Computed values

Ni7GeO16 (space group P-3m1), (01-13) surface, no spin
functional: r²SCAN+U+rVV10
remark: may be polar
surface energy: 1.18 J/m2

monoclinic Ba2BiGa11O20(001) surface (space group #8)
functional: DFT-r2SCAN
remark: may be polar
surface energy: 1.28 J/m2

trigonal As2MnO6(10-12) surface (space group #162)
functional: DFT-r2SCAN
surface energy: 0.88 J/m2

monoclinic In7O28Si8Y(100) surface (space group #5)
functional: DFT-r2SCAN
surface energy: 1.08 J/m2

tetragonal Ce4Li3O4S4(001) surface (space group #121)
functional: DFT-r2SCAN
surface energy: 0.81 J/m2

orthorhombic CsTl4Zn(010) surface (space group #71)
functional: RPBE
surface energy: 0.07 J/m2

orthorhombic LuNiO3(111) surface
functional: DFT-r2SCAN
surface energy: 1.52 J/m2

orthorhombic O4SiSr2(011) surface
functional: r²SCAN+rVV10
surface energy: 1.13 J/m2

tetragonal HfTe4(110) surface (space group #124)
functional: r²SCAN+rVV10
surface energy: 0.29 J/m2

cubic MnS4Sc2(210) surface (space group #227)
functional: DFT-r2SCAN
surface energy: 0.80 J/m2

monoclinic C4Hf5Zr(201) surface (space group #12)
functional: DFT-r2SCAN
remark: perhaps lowered by a distortion
surface energy: 2.38 J/m2

tetragonal Ge2O7Sr3(001) surface (space group #139)
functional: DFT-r2SCAN
surface energy: 0.66 J/m2

monoclinic In31RuS32Te16(11-1) surface (space group #8)
functional: r²SCAN+rVV10
surface energy: 0.52 J/m2

rock-salt OSr(100) surface (space group #225)
functional: DFT-r2SCAN
surface energy: 0.62 J/m2

orthorhombic B4Ca2PtRh4(133) surface (space group #69)
functional: DFT-r2SCAN
surface energy: 1.85 J/m2

ilmenite CdO3Ti(0001) surface
functional: r²SCAN+rVV10
surface energy: 1.05 J/m2